* VAs in #63: r2SCAN meta-GGA heat of formation -0.66 eV atom⁻¹
* CaB₂O₄ in #46: r2SCAN meta-GGA heat of formation -2.88 eV atom⁻¹ [measured: CaB2O4 (Pbcn): formation enthalpy -2031 kJ/mol (298 K)]
* Ba₂Mn₃O₈ in #12: DFT (PBE) heat of formation -2.10 eV atom⁻¹
* CsSc₅S₈ in #12: r2SCAN meta-GGA heat of formation -2.17 eV atom⁻¹